Q: What does DFT (r2SCAN) give for Ba1 Br4 I4 Sr3 (space group I4mm, no. 107) (remark: doubtful: the cell and its end members may not have kept one structure)?
A: The alloy formation enthalpy from the P4/nmm parent compounds BaBrI and SrBrI is 4.234 meV atom⁻¹.